Computed values

| formula | symmetry | theory | logarithmic mean energy of the phonons that couple [meV] | London penetration depth without defects [nm] | coherence length without defects [nm] | spread of the superconducting gap over the Fermi surface [%] | product of λ and the phonons' mean square energy [meV²] |
|---|---|---|---|---|---|---|---|
| YLaTe | I4/mmm | DFT-PBEsol | 10.6 | 67 | 53 | 113 | 123 |